Calculated properties

With ωB97M-V//ωB97X-D3(BJ), we obtain for the dissociation of gas-phase CoCl₂⁺ into CoCl⁺ and Cl (remark: not checked against measurements) a dissociation energy (T = 0 K) of 2.08 eV.
Calculations on the gas-phase dissociation ZnEt2(thf)⁺ → ZnEt(thf)⁺ + C2H5 (thf: tetrahydrofuran) with ωB97M-V//ωB97X-D3(BJ) (remark: not checked against measurements) yield a dissociation energy (T = 0 K) of 0.60 eV.
With ωB97M-V//ωB97X-D3(BJ), we obtain for the gas-phase dissociation CF2ClCF2Cl⁻ (much stretched) → CF2ClCF2⁻ (as loosely held pieces) + Cl (parent molecule: 1,2-dichlorotetrafluoroethane) (remark: not checked against measurements) a dissociation energy (T = 0 K) of 1.86 eV.
With ωB97M-V//ωB97X-D3(BJ), we obtain for removal of one neutral OH fragment from the free TaCl(OH)⁻ ion to leave TaCl⁻ (remark: not checked against measurements; includes a large, rough spin-orbit shift; a ground state's spin is unsure) a dissociation energy (T = 0 K) of 5.53 eV.
Calculations on the gas-phase dissociation Ga(O)Me⁻ → GaMe + O⁻ with ωB97M-V//ωB97X-D3(BJ) (remark: not checked against measurements) yield a dissociation energy (T = 0 K) of 3.28 eV.
Calculations on the gas-phase dissociation GeH3(OSiMe3)⁻ → GeH2(OSiMe3) + H⁻ with ωB97M-V//ωB97X-D3(BJ) (remark: not checked against measurements; the ion is at best metastable) yield a dissociation energy (T = 0 K) of 2.23 eV.
Calculations on TeCl(SH)⁻(g) → Te(SH)(g) + Cl⁻(g) with ωB97M-V//ωB97X-D3(BJ) (remark: not checked against measurements) yield a dissociation energy (T = 0 K) of 0.98 eV.
With ωB97M-V//ωB97X-D3(BJ), we obtain for the reaction OsH₄⁺(g) → OsH₃(g) + H⁺(g) (remark: not checked against measurements) a dissociation energy (T = 0 K) of 7.92 eV.
Calculations on the gas-phase dissociation CH2FCl⁻ (in loosely held pieces) → CH2F + Cl⁻ with ωB97M-V//ωB97X-D3(BJ) (remark: not checked against measurements) yield a dissociation energy (T = 0 K) of 0.34 eV.
With ωB97M-V//ωB97X-D3(BJ), we obtain for the gas-phase dissociation SbH2Cl⁺ (rearranged) → SbH2 + Cl⁺ (remark: not checked against measurements) a dissociation energy (T = 0 K) of 7.09 eV.
With ωB97M-V//ωB97X-D3(BJ), we obtain for [CH₂ClI]⁻ (loose complex) → Cl⁻ + CH₂I in the gas phase (remark: not checked against measurements) a dissociation energy (T = 0 K) of 0.98 eV.
With ωB97M-V//ωB97X-D3(BJ), we obtain for the gas-phase dissociation SnMe3(O2CH)⁻ (rearranged) → SnMe2(O2CH)⁻ + CH3 (remark: not checked against measurements) a dissociation energy (T = 0 K) of 0.74 eV.
With ωB97M-V//ωB97X-D3(BJ), we obtain for CuCl(OH)⁻(g) → Cu(OH)(g) + Cl⁻(g) (remark: not checked against measurements; the double hybrid and the other functionals disagree) a dissociation energy (T = 0 K) of 2.85 eV.
Calculations on the gas-phase dissociation GeH3(NMe2)⁺ → GeH3⁺ + NMe2 with ωB97M-V//ωB97X-D3(BJ) (remark: not checked against measurements) yield a dissociation energy (T = 0 K) of 3.16 eV.
Calculations on the gas-phase dissociation Ti(OtBu)2⁺ → Ti(OtBu)⁺ (rearranged) + OtBu with ωB97M-V//ωB97X-D3(BJ) (remark: not checked against measurements) yield a dissociation energy (T = 0 K) of 4.92 eV.
Calculations on the gas-phase dissociation TaCl5(OH2)⁻ → TaCl4(OH2) + Cl⁻ with ωB97M-V//ωB97X-D3(BJ) (remark: not checked against measurements) yield a dissociation energy (T = 0 K) of 2.54 eV.
Calculations on the gas-phase dissociation BH(NEt2)⁺ → B(NEt2)⁺ + H with ωB97M-V//ωB97X-D3(BJ) (remark: not checked against measurements) yield a dissociation energy (T = 0 K) of 4.95 eV.
With ωB97M-V//ωB97X-D3(BJ), we obtain for the dissociation of gas-phase CHF₂OCH₃⁺ into CH₃OCHF⁺ and F (parent molecule: difluoromethyl methyl ether) (remark: not checked against measurements) a dissociation energy (T = 0 K) of 1.15 eV.
With ωB97M-V//ωB97X-D3(BJ), we obtain for the gas-phase dissociation CH2=CMeCOOMe⁺ → CH3OC(O)CCH2 + CH3⁺ (parent molecule: methyl methacrylate) (remark: not checked against measurements) a dissociation energy (T = 0 K) of 4.69 eV.
With ωB97M-V//ωB97X-D3(BJ), we obtain for GeO⁻ formation by gas-phase elimination of atomic Br from GeOBr⁻ (remark: not checked against measurements) a dissociation energy (T = 0 K) of 4.14 eV.
With ωB97M-V//ωB97X-D3(BJ), we obtain for the dissociation of gas-phase VI₄⁺ into VI₃⁺ and I (remark: not checked against measurements; includes a large, rough spin-orbit shift; unsure, as CCSD(T) disagrees; the double hybrid and the other functionals disagree) a dissociation energy (T = 0 K) of 1.61 eV.
With ωB97M-V//ωB97X-D3(BJ), we obtain for GeHI₃⁻(g) → GeHI₂(g) + I⁻(g) (remark: not checked against measurements) a dissociation energy (T = 0 K) of 1.64 eV.
With ωB97M-V//ωB97X-D3(BJ), we obtain for the dissociation of gas-phase OsO₂F₂⁺ into OsOF₂⁺ and O (remark: not checked against measurements) a dissociation energy (T = 0 K) of 3.76 eV.
With ωB97M-V//ωB97X-D3(BJ), we obtain for RuF₂⁻ formation by gas-phase elimination of atomic Cl from RuF₂Cl⁻ (remark: not checked against measurements) a dissociation energy (T = 0 K) of 3.60 eV.